DFT results

NiCr2Te2 (space group Ibam) / HSE06 / computed band-gap energy 0.21 eV
CaSe2O5 (space group Pbca, No. 61) / r2SCAN / electron effective mass m_e* along the b direction 1.6 m_0 / electron effective mass m_e* along the c direction 1.8 m_0 / electron effective mass along a 2.0 m_0